Formula, Space group, System, Theory, Remark, Result
zirconium disilicide, Cmcm, "Al diffusion by exchange with a vacancy, substitutional on the Si site, bound to V_Si, lattice parameters c < a < b", r2SCAN meta-GGA, -, "net atomic charge of Al from Bader analysis, lowest-energy state 0.90 e; m_Al, lowest-energy state 0 μ_B; ground-state relaxation volume -2.7 Å^3; shortest Al–Si interatomic distance in the most stable configuration 2.61 angstrom; shortest Al–Zr interatomic distance in the most stable configuration 2.87 angstrom"
α-Al2O3, R-3c, "N on O's site next to Zr on Al's site, charge 0, atom: Al with 1 N at 1.84 Å and 5 O at 1.86 to 2.01 Å, 1.8 Å from the defect", r2SCAN meta-GGA, -, Al Bader charge q (ground state) 2.50 e; change in Al Bader charge relative to the perfect crystal -0.01 e
adsorbate-free Al(111), -, "surface Al atom (bonded to 8 Al, and to O of the adsorbate; level with the adsorbate-free surface's top heavy atom; one of 2 alike) beside reacted dicobalt hexacarbonyl tert-butylacetylene (rearranged), surface concentration Γ = 0.91 nm⁻²", r2SCAN on r2SCAN+rVV10 geometries, other products may be lower, "ground-state QTAIM charge of Al 0.56 e; Bader charge on Al in the core-hole state, including the charge of the hole -0.74 e"